Within r2SCAN, cubic InCo4S8 (001) [F-43m] (9.6 Å thick) is found to have a DOS within ~0.2 eV of EF of 0.477 states/eV per atom.
Within PET-OMat-S (machine-learned potential), orthorhombic Ga3Cu3TiHf2 [Amm2] is found to have a transverse wave speed cT in a polycrystalline solid of 2.574 km s⁻¹ and an elastic-constant Debye temperature TD of 341.2 K.
Within r2SCAN, lithium on the copper site (Li_Cu) in monoclinic In2Cu2Sb [C2/m] (1-in-12 replacement) is found to have a DOS within ~0.4 eV of EF of 0.332 states/eV per atom.
Within TASK, bismuth on the zinc site (Bi_Zn) in wurtzite zinc telluride (1-in-18 replacement) is found to have a net magnetic moment of the simulation cell (spin only) of 1 Bohr magnetons and a maximum atom-resolved spin moment of 0.360 Bohr magnetons.
orthorhombic NiNbGe (100) [Pnma] (9.4 Å thick) was studied in HSE06, where its calculated band gap Eg equals 0.0 eV.
monoclinic Sn2SiSeS3 [Cm] was studied in PBEsol, where its formation energy per atom equals -0.5 eV atom⁻¹.
A neutral interstitial lithium atom (Li_i) in monoclinic InKP [C2/m] (36-atom cell, μi = μi(pure element)) was studied in HSE06 (remark: doubtful: it includes the strain energy of another functional's geometry), where its E_form equals 1.0 eV.
monoclinic SnNiPd (010) [P21/m] (9.4 Å thick) was studied in SG4, where its DOS within ~0.2 eV of EF equals 0.581 states/eV per atom.
orthorhombic SnIr2LaSb [Cmme] was studied in TM, where its DOS within ~0.4 eV of EF equals 0.625 states/eV per atom.
Within HISS, tetragonal ordered YGa0.2Al0.8 (110) [P4/mmm] (10.1 Å thick) is found to have a vacuum work function of 3.3 eV.
A neutral missing ruthenium atom (v_Ru) in tetragonal NiRu2B2 [P4/mbm] (periodic cell with 40 atoms) was studied in r2SCAN, where its DOS within ~0.4 eV of EF equals 0.604 states/eV per atom.
Within PBEsol, a neutral interstitial helium atom (He_i) in cubic GaAuCa2 [Fm-3m] (periodic cell with 32 atoms) is found to have a DOS within ~0.4 eV of EF of 0.561 states/eV per atom.
Within PBEsol, N substituting for O (1-fold site) in CuSeO4 [Pnma] (1 in 32) (remark: doubtful) is found to have a DOS within ~0.4 eV of EF of 0.315 states/eV per atom, a spin polarization near the Fermi level of -48.02 % and a net magnetic moment of the simulation cell (spin only) of 8.941 Bohr magnetons.
Within BEEF-vdW, Ga2Te2S3 [C2/m] is found to have a calculated band gap Eg of 0.8 eV.
orthorhombic indium tantalate [Pnc2] was studied in HSE06, where its calculated largest gap near EF equals 5.087 eV and its calculated E_LUMO − E_HOMO equals 5.087 eV.
trigonal GaRbSbH [P3m1] was studied in r2SCAN, where its average electron effective mass equals 0.08 m0.
Within HSE06, lead on the bismuth site (Pb_Bi) (8-fold site) in tetragonal Bi3O4Br [P4/mmm] (1-in-12 replacement) (remark: doubtful) is found to have a calculated largest gap near EF of 1.116 eV.
Within HSE06+D3(BJ), a freestanding sheet of orthorhombic WNbSSe3 [Pmn21] (thickness of 4 layers) is found to have a calculated band gap Eg of 0.0 eV.
Within v2-sregTM, V substituting for Mo (site 3 of 3) in HfMoN2 [P312] (1 in 9) is found to have a DOS within ~0.4 eV of EF of 0.345 states/eV per atom.
A neutral H vacancy (site 1 of 2) in BaH4O2Br2 [C2/c] (36-atom cell) was studied in HSE06, where its average outward breathing displacement of the defect's nearest neighbours equals 0.757 Å and its largest atomic shift in the host crystal equals 0.779 Å.
Within r2SCAN, cubic ordered CoGa0.5Al0.5 (110) [Fm-3m] (6.0 Å thick) (remark: doubtful: it includes the strain energy of another functional's geometry) is found to have a surface energy σ of 2.1 J m-2.
Within HSE06, tetragonal Ni12TiSb3 [P4/mmm] is found to have a bulk elastic modulus of 193 GPa.
Within rVV10, a freestanding sheet of orthorhombic diphosphorus trisulfide [Pmn21] (thickness of 3 layers) is found to have a harmonic mean of the directional hole effective masses of 3.369 m0.
Within r2SCAN+rVV10, cubic ThCs2Cl6 (111) [Fm-3m] (18.5 Å thick) is found to have an ionization potential of 7.4 eV.
hexagonal barium nickelate [P63mc] was studied in HSE06, where its calculated largest gap near EF equals 3.155 eV and its calculated E_LUMO − E_HOMO equals 3.155 eV.
tetragonal NiLaSiN (100) [P4/nmm] (5.7 Å thick) was studied in r2SCAN+rVV10, where its surface energy σ equals 1.9 J m-2.
Within r2SCAN, triclinic Pb7S5Se2 [P-1] is found to have a calculated largest gap near EF of 0.673 eV and a calculated E_LUMO − E_HOMO of 0.673 eV.
The (110) surface of Pd2Au3CuSn6 [C2/m] (8.2 Å film) was studied in vdW-DF-C09 (remark: doubtful: it includes the strain energy of another functional's geometry), where its surface energy σ equals 1.2 J m-2.
orthorhombic RhMgSi2 [Cmcm] was studied in r2SCAN+D3(BJ)-ATM, where its V/N equals 15 A^3/atom.
Within r2SCAN+rVV10, the (010) surface of orthorhombic-I ZrO2 [Pbca] (15.1 Å film) (remark: doubtful: it includes the strain energy of another functional's geometry) is found to have a surface energy σ of 2.1 J m-2. Experiment gives ZrO2 (amorphous) a mean surface energy of 0.7 J/m² (surface enthalpy, derived from experimental data).
Within PBEsol+SOC, Sc6MnZnN2 [R32] is found to have a net spin moment of 0.3 μB/atom.
Within HISS, Pb2SnSSe2 [P-3m1] is found to have a calculated smallest valence-to-conduction band gap at the same k-point of 0.540 eV.